SnIn3Au in C2/m was studied in DFT (r2SCAN), where its mean Bader effective charge QB of Au equals -1.10 e, its mean Bader effective charge QB of In equals 0.30 e and its mean Bader effective charge QB of Sn equals 0.19 e. MgNb3Co8 in P3m1 was studied in DFT (r2SCAN), where its mean Bader effective charge QB of Mg equals 1.58 e, its mean Bader effective charge QB of Nb equals 0.88 e and its mean Bader effective charge QB of Co equals -0.53 e. Within DFT (r2SCAN), Rb3Cs2F6 in C2/m is found to have a mean Bader effective charge QB of Cs of 0.93 e, a mean Bader effective charge QB of Rb of 0.90 e and a mean Bader effective charge QB of F of -0.76 e. CaCu3Ir4O12 in Im-3 was studied in DFT (r2SCAN), where its mean Bader effective charge QB of Ca equals 1.63 e, its mean Bader effective charge QB of Cu equals 1.21 e, its mean Bader effective charge QB of Ir equals 1.76 e and its mean Bader effective charge QB of O equals -1.02 e. Hf4BiAsP2 in P-6m2 was studied in DFT (r2SCAN), where its mean Bader effective charge QB of Hf equals 1.66 e, its mean Bader effective charge QB of Bi equals -1.17 e, its mean Bader effective charge QB of As equals -1.52 e and its mean Bader effective charge QB of P equals -1.97 e. Pd3NiMg4 in R-3m was studied in DFT (r2SCAN), where its mean Bader effective charge QB of Mg equals 1.58 e, its mean Bader effective charge QB of Ni equals -1.25 e and its mean Bader effective charge QB of Pd equals -1.69 e. Within DFT (r2SCAN), FeThAsN in P4/nmm is found to have a mean Bader effective charge QB of Th of 2.36 e, a mean Bader effective charge QB of Fe of 0.51 e, a mean Bader effective charge QB of As of -1.16 e and a mean Bader effective charge QB of N of -1.71 e. TaMgLaSrO6 in Pc was studied in DFT (r2SCAN), where its mean Bader effective charge QB of Sr equals 1.62 e, its mean Bader effective charge QB of La equals 2.16 e, its mean Bader effective charge QB of Mg equals 1.76 e, its mean Bader effective charge QB of Ta equals 2.96 e and its mean Bader effective charge QB of O equals -1.42 e. PtPdMo in Pnma was studied in DFT (r2SCAN), where its mean Bader effective charge QB of Mo equals 0.99 e, its mean Bader effective charge QB of Pd equals -0.30 e and its mean Bader effective charge QB of Pt equals -0.69 e. In3Pt4Sr2 in Cmce was studied in DFT (r2SCAN), where its mean Bader effective charge QB of Sr equals 1.39 e, its mean Bader effective charge QB of Pt equals -1.10 e and its mean Bader effective charge QB of In equals 0.55 e. Within DFT (r2SCAN), ZrInCuSe2S in Cmcm is found to have a mean Bader effective charge QB of Cu of 0.38 e, a mean Bader effective charge QB of In of 0.75 e, a mean Bader effective charge QB of Zr of 2.03 e, a mean Bader effective charge QB of Se of -1.01 e and a mean Bader effective charge QB of S of -1.13 e. Within r²SCAN+rVV10, MnHo6Te2 in P-62m is found to have a mean Bader effective charge QB of Ho of 0.94 e, a mean Bader effective charge QB of Mn of -2.21 e and a mean Bader effective charge QB of Te of -1.71 e.